DFT results

According to r²SCAN+rVV10, the reaction Si-N + H2 → Si-H + H-N of one molecule with one Si-N bond in a-SiCN:H (39 at.% H, Si$_{36}$N$_{22}$C$_{28}$H$_{54}$) (at one 1.79 Å bond picked for a low transition state, with the attacked Si bonded to 1 N and 3 C, and the leaving N to 3 Si at angles of 106° and 115° to the bond, with the molecule beside it, before it reacts) (remark: the glass is a bond-switching model) has a Si–N distance (attacked atom to leaving atom) of 1.79 Å, a separation between the Si under attack and the incoming molecule's attacking H of 6.12 Å, a distance between the molecule's attacking and transferred hydrogen atoms of 0.75 Å and an internuclear distance r from the migrating H to the leaving-group N of 4.60 Å.

According to r²SCAN+rVV10, the reaction Si-N + HCl → Si-Cl + H-N of one molecule with one Si-N bond in non-crystalline SiOCN with 11 atom % H (represented by Si$_{40}$O$_{40}$N$_{18}$C$_{10}$H$_{14}$) (at one 1.69 Å bond picked for a low transition state, with the attacked Si bonded to 2 O and 2 N, and the leaving N to 1 H and 2 Si at angles of 117° and 135° to the bond, in the product) (remark: the glass is a bond-switching model; the attacked bond doesn't fully break) has a Si–N distance (attacked atom to leaving atom) of 1.90 Å, a Si–Cl distance (attacked atom to the molecule's Cl) of 2.09 Å, a d(Cl_molecule–H_transferred) of 3.79 Å and an internuclear distance r from the migrating H to the leaving-group N of 1.02 Å.